Compound  Symmetry  System  Theory  Result
MoPd₃Si₂  P4/mmm  -  PBEsol  softest optical mode frequency at q = 0 (negative if unstable) 55.17 cm⁻¹
Ta₄Fe₂NiPdSn₄  I4̄  -  MACE-MPA-0 (machine-learned potential)  softest optical mode frequency at q = 0 (negative if unstable) 83.21 cm⁻¹
CaAg₅AlGa  Cmcm  -  PET-OMat-S (machine-learned potential)  softest optical mode frequency at q = 0 (negative if unstable) 34.56 cm⁻¹
CaSn₂Se₃  P3̄m1  -  PBEsol  softest optical mode frequency at q = 0 (negative if unstable) 54.60 cm⁻¹; photon energy at which the absorption coefficient reaches 10 μm⁻¹ 1.575 eV; reflectivity at 589 nm 46.94 %; imaginary refractive index (589 nm) 1.092; refractive index n (λ = 193 nm) 0.970; imaginary refractive index (193 nm) 1.790
NbCoNi₂Si₅  Imm2  -  PET-OMat-S (machine-learned potential)  softest optical mode frequency at q = 0 (negative if unstable) 88.12 cm⁻¹
weberite-type La₃NbO₇  Pnma  -  PBEsol  softest optical mode frequency at q = 0 (negative if unstable) 29.99 cm⁻¹; relative permittivity ε_r (electronic contribution, averaged over directions) 5.037; polarization-averaged long-wavelength refractive index 2.244
ZrNi₂In₅  I4/mmm  -  MACE-MPA-0 (machine-learned potential)  softest optical mode frequency at q = 0 (negative if unstable) 56.65 cm⁻¹
As₂InSe₄Cl  C2/m  -  PBEsol  softest optical mode frequency at q = 0 (negative if unstable) -45.82 cm⁻¹
Sc4TiTe3  Pm-3m  -  PBEsol  softest optical mode frequency at q = 0 (negative if unstable) -129.7 cm⁻¹
TaNbWMo  F-43m  -  HSE06  softest optical mode frequency at q = 0 (negative if unstable) 181.6 cm⁻¹
Sr₃TiFe₂O₉  P4/mmm  -  PET-OMat-S (machine-learned potential)  softest optical mode frequency at q = 0 (negative if unstable) 26.44 cm⁻¹
Fe₃Cu₃C₂  R32  -  PET-OMat-S (machine-learned potential)  softest optical mode frequency at q = 0 (negative if unstable) 128.6 cm⁻¹
In8P3Sb5  C222  -  SevenNet-l3i5 (machine-learned potential)  softest optical mode frequency at q = 0 (negative if unstable) -33.36 cm⁻¹
ordered CdSe₀.₈Te₀.₂  R3m  -  PET-MAD-S 1.6 (machine-learned potential)  softest optical mode frequency at q = 0 (negative if unstable) 23.27 cm⁻¹
Fe3Ni5  P4/mmm  -  EAM (force field)  softest optical mode frequency at q = 0 (negative if unstable) 81.75 cm⁻¹
C₁₀H₆S₂  P1̄  at 3 GPa  r2SCAN+D3(BJ)  softest optical mode frequency at q = 0 (negative if unstable) 54.80 cm⁻¹